Computed values

r2SCAN run on HfZr3O8 (P-4m2), -0.8% biaxial strain in the (001) plane finished: me* = 0.92 m₀
PBE run on zinc blende AlAs, -1% biaxial strain in the (111) plane finished: E(ε) − E(0) = 2.272 meV per atom, average in-plane stress (σxx + σyy)/2 (tensile > 0) = -1.566 GPa
LDA run on PbSrHfTiO6 (F-43m) (remark: doubtful) finished: orientationally averaged effective hole mass (harmonic average) = 1.414 m₀
PBE+U run on Fe4Sn2O9F2 (C2/m) finished: ΔHf = -1.89 eV per atom